crystal  symmetry  case  theory  remark  isotropic hf interaction constant a of ⁶⁹Ga [MHz]  anisotropic part (A∥ − a_iso)/2 of the ⁶⁹Ga hyperfine interaction [MHz]
wurtzite GaN  P63mc  Be on Ga's site next to Be on Ga's site, charge -1, spin 1/2, about Cs symmetry, nucleus: Ga with 4 N at 1.93 to 1.98 Å, 2.88 Å from the atom with the most spin  PBEsol on HSE06 geometries  the isotropic part lacks core polarization  -11.0  0.41